Compound	Case	Theory	Remark	C 1s core-electron binding energy shift (ΔCEBE) from C attached to H and 2 O in gaseous HCOOH [eV]
(101) surface of α-cristobalite SiO$_{2}$ with a single-silanol density of 4.9 nm⁻²	C atom (in C3H7O2Si; bonded to H and 2 O) of the adsorbed product of the step O-SiMe2(NMe2)* + HCOOH → O-SiMe2(O2CH)* + HNMe2 (earlier: SiMe2(NMe2)2 binds at O-H and loses NMe2 as HNMe2), adsorption density 0.61 nm⁻²	HSE06 ΔSCF on r2SCAN+rVV10 geometries	not checked against measurements; the product may have lower forms; less sure, as electrons probably drifted into a level that the hole pulls down	-0.10